{"formula": "PbS", "sg": "Pnma", "case": "electrons", "xc": "r²SCAN+SOC", "remark": "The undoped crystal's own electrons and holes change the coefficient by 10 μV/K or more up to 10¹⁸ per cm³ at 900 K, and the second set's often at heavier doping and lower temperature too. Those values hang on the gap, and on giving electrons and holes the same relaxation time. r2SCAN usually makes a gap too narrow. HSE06 gives these bands a gap of 1.31 eV", "Seebeck coefficient at 900 K and a carrier concentration of 1e+18 cm⁻³ [μV K⁻¹]": -632, "Seebeck coefficient at 900 K and a carrier concentration of 1e+19 cm⁻³ [μV K⁻¹]": -459, "Seebeck coefficient at 900 K and a carrier concentration of 1e+20 cm⁻³ [μV K⁻¹]": -273, "Seebeck coefficient at 900 K and a carrier concentration of 1e+21 cm⁻³ [μV K⁻¹]": -128}
{"formula": "2H-molybdenum diselenide", "sg": "#194", "case": "conduction electrons", "xc": "r²SCAN+SOC", "remark": "The undoped crystal's own electrons and holes change the coefficient by 10 μV/K or more up to 10¹⁸ per cm³ at 900 K, and the second set's often at heavier doping and lower temperature too. Those values hang on the gap, and on giving electrons and holes the same relaxation time. r2SCAN usually makes a gap too narrow. HSE06 gives these bands a gap of 1.37 eV", "Seebeck coefficient at 900 K and a carrier concentration of 1e+18 cm⁻³ [μV K⁻¹]": -576, "Seebeck coefficient at 900 K and a carrier concentration of 1e+19 cm⁻³ [μV K⁻¹]": -554, "Seebeck coefficient at 900 K and a carrier concentration of 1e+20 cm⁻³ [μV K⁻¹]": -360, "Seebeck coefficient at 900 K and a carrier concentration of 1e+21 cm⁻³ [μV K⁻¹]": -176}
{"formula": "AlInZnSe₄", "sg": "#82", "case": "conduction electrons", "xc": "HSE06+SOC", "Seebeck coefficient at 900 K and a carrier concentration of 1e+18 cm⁻³ [μV K⁻¹]": -435, "Seebeck coefficient at 900 K and a carrier concentration of 1e+19 cm⁻³ [μV K⁻¹]": -245, "Seebeck coefficient at 900 K and a carrier concentration of 1e+20 cm⁻³ [μV K⁻¹]": -111}
{"formula": "orthorhombic germanium(IV) sulfide", "case": "conduction electrons", "xc": "HSE06+SOC", "Seebeck coefficient at 900 K and a carrier concentration of 1e+18 cm⁻³ [μV K⁻¹]": -742, "Seebeck coefficient at 900 K and a carrier concentration of 1e+19 cm⁻³ [μV K⁻¹]": -544, "Seebeck coefficient at 900 K and a carrier concentration of 1e+20 cm⁻³ [μV K⁻¹]": -346, "Seebeck coefficient at 900 K and a carrier concentration of 1e+21 cm⁻³ [μV K⁻¹]": -156}
{"formula": "BaTiO3", "sg": "Amm2", "case": "electrons", "xc": "r²SCAN+SOC", "Seebeck coefficient at 900 K and a carrier concentration of 1e+18 cm⁻³ [μV K⁻¹]": -770, "Seebeck coefficient at 900 K and a carrier concentration of 1e+19 cm⁻³ [μV K⁻¹]": -573, "Seebeck coefficient at 900 K and a carrier concentration of 1e+20 cm⁻³ [μV K⁻¹]": -379, "Seebeck coefficient at 900 K and a carrier concentration of 1e+21 cm⁻³ [μV K⁻¹]": -207}
{"formula": "Ba₃P₄", "sg": "#43", "case": "holes", "xc": "HSE06+SOC", "Seebeck coefficient at 900 K and a carrier concentration of 1e+18 cm⁻³ [μV K⁻¹]": 602, "Seebeck coefficient at 900 K and a carrier concentration of 1e+19 cm⁻³ [μV K⁻¹]": 516, "Seebeck coefficient at 900 K and a carrier concentration of 1e+20 cm⁻³ [μV K⁻¹]": 324, "Seebeck coefficient at 900 K and a carrier concentration of 1e+21 cm⁻³ [μV K⁻¹]": 153}
{"formula": "BaAg2GeSe3S", "sg": "P1", "case": "holes", "xc": "HSE06+SOC", "Seebeck coefficient at 900 K and a carrier concentration of 1e+18 cm⁻³ [μV K⁻¹]": 518, "Seebeck coefficient at 900 K and a carrier concentration of 1e+19 cm⁻³ [μV K⁻¹]": 324, "Seebeck coefficient at 900 K and a carrier concentration of 1e+20 cm⁻³ [μV K⁻¹]": 146}
{"formula": "ScLiCs₂Cl₆", "sg": "#166", "case": "conduction electrons", "xc": "HSE06+SOC", "remark": "The electrons are so heavy that they may hop rather than move in bands, which the calculation assumes", "Seebeck coefficient at 900 K and a carrier concentration of 1e+18 cm⁻³ [μV K⁻¹]": -810, "Seebeck coefficient at 900 K and a carrier concentration of 1e+19 cm⁻³ [μV K⁻¹]": -612, "Seebeck coefficient at 900 K and a carrier concentration of 1e+20 cm⁻³ [μV K⁻¹]": -413, "Seebeck coefficient at 900 K and a carrier concentration of 1e+21 cm⁻³ [μV K⁻¹]": -212}
{"formula": "1T-PtS2", "sg": "P-3m1", "case": "holes", "xc": "r²SCAN+SOC", "remark": "The undoped crystal's own electrons and holes change the coefficient by 10 μV/K or more up to 10¹⁸ per cm³ at 600 K and up to 10¹⁹ at 900 K, and the second set's often at heavier doping and lower temperature too. Those values, of which some even have their sign reversed, hang on the gap, and on giving electrons and holes the same relaxation time. r2SCAN usually makes a gap too narrow. HSE06 gives these bands a gap of 1.29 eV", "Seebeck coefficient at 900 K and a carrier concentration of 1e+18 cm⁻³ [μV K⁻¹]": -54, "Seebeck coefficient at 900 K and a carrier concentration of 1e+19 cm⁻³ [μV K⁻¹]": 451, "Seebeck coefficient at 900 K and a carrier concentration of 1e+20 cm⁻³ [μV K⁻¹]": 367, "Seebeck coefficient at 900 K and a carrier concentration of 1e+21 cm⁻³ [μV K⁻¹]": 180}
{"formula": "YLaO₂Te", "sg": "#107", "case": "holes", "xc": "HSE06+SOC", "Seebeck coefficient at 900 K and a carrier concentration of 1e+18 cm⁻³ [μV K⁻¹]": 759, "Seebeck coefficient at 900 K and a carrier concentration of 1e+19 cm⁻³ [μV K⁻¹]": 561, "Seebeck coefficient at 900 K and a carrier concentration of 1e+20 cm⁻³ [μV K⁻¹]": 363, "Seebeck coefficient at 900 K and a carrier concentration of 1e+21 cm⁻³ [μV K⁻¹]": 167}
{"formula": "ordered AgInSe₀.₅S₁.₅", "sg": "#5", "case": "conduction electrons", "xc": "r²SCAN+SOC", "remark": "The undoped crystal's own electrons and holes change the coefficient by 10 μV/K or more up to 10¹⁸ per cm³ at 900 K, and the second set's often at heavier doping and lower temperature too. Those values hang on the gap, and on giving electrons and holes the same relaxation time. r2SCAN usually makes a gap too narrow. HSE06 gives these bands a gap of 1.36 eV", "Seebeck coefficient at 900 K and a carrier concentration of 1e+18 cm⁻³ [μV K⁻¹]": -355, "Seebeck coefficient at 900 K and a carrier concentration of 1e+19 cm⁻³ [μV K⁻¹]": -198, "Seebeck coefficient at 900 K and a carrier concentration of 1e+20 cm⁻³ [μV K⁻¹]": -74}
{"formula": "VTaO₅", "sg": "#85", "case": "conduction electrons", "xc": "r²SCAN+SOC", "Seebeck coefficient at 900 K and a carrier concentration of 1e+18 cm⁻³ [μV K⁻¹]": -709, "Seebeck coefficient at 900 K and a carrier concentration of 1e+19 cm⁻³ [μV K⁻¹]": -511, "Seebeck coefficient at 900 K and a carrier concentration of 1e+20 cm⁻³ [μV K⁻¹]": -314, "Seebeck coefficient at 900 K and a carrier concentration of 1e+21 cm⁻³ [μV K⁻¹]": -127}
{"formula": "half-Heusler PdErSb", "case": "holes", "xc": "r²SCAN+SOC", "remark": "The undoped crystal's own electrons and holes change the coefficient by 10 μV/K or more up to 10¹⁸ per cm³ at 300 K, up to 10¹⁹ at 600 K and up to 10²⁰ at 900 K, and the second set's often at heavier doping and lower temperature too. Those values hang on the gap, and on giving electrons and holes the same relaxation time. In the DFT code and without spin-orbit coupling, HSE06 gives these bands a gap of 0.43 eV", "Seebeck coefficient at 900 K and a carrier concentration of 1e+18 cm⁻³ [μV K⁻¹]": 24, "Seebeck coefficient at 900 K and a carrier concentration of 1e+19 cm⁻³ [μV K⁻¹]": 58, "Seebeck coefficient at 900 K and a carrier concentration of 1e+20 cm⁻³ [μV K⁻¹]": 152}
{"formula": "RbSb2Se4", "sg": "P-1", "case": "electrons", "xc": "HSE06+SOC", "Seebeck coefficient at 900 K and a carrier concentration of 1e+18 cm⁻³ [μV K⁻¹]": -682, "Seebeck coefficient at 900 K and a carrier concentration of 1e+19 cm⁻³ [μV K⁻¹]": -485, "Seebeck coefficient at 900 K and a carrier concentration of 1e+20 cm⁻³ [μV K⁻¹]": -291, "Seebeck coefficient at 900 K and a carrier concentration of 1e+21 cm⁻³ [μV K⁻¹]": -125}
{"formula": "potassium zirconate", "sg": "#62", "case": "holes", "xc": "HSE06+SOC", "Seebeck coefficient at 900 K and a carrier concentration of 1e+18 cm⁻³ [μV K⁻¹]": 800, "Seebeck coefficient at 900 K and a carrier concentration of 1e+19 cm⁻³ [μV K⁻¹]": 602, "Seebeck coefficient at 900 K and a carrier concentration of 1e+20 cm⁻³ [μV K⁻¹]": 404, "Seebeck coefficient at 900 K and a carrier concentration of 1e+21 cm⁻³ [μV K⁻¹]": 210}
{"formula": "KH3PO3F", "sg": "P21/c", "case": "electrons", "xc": "r²SCAN+SOC", "Seebeck coefficient at 900 K and a carrier concentration of 1e+18 cm⁻³ [μV K⁻¹]": -754, "Seebeck coefficient at 900 K and a carrier concentration of 1e+19 cm⁻³ [μV K⁻¹]": -556, "Seebeck coefficient at 900 K and a carrier concentration of 1e+20 cm⁻³ [μV K⁻¹]": -357, "Seebeck coefficient at 900 K and a carrier concentration of 1e+21 cm⁻³ [μV K⁻¹]": -156}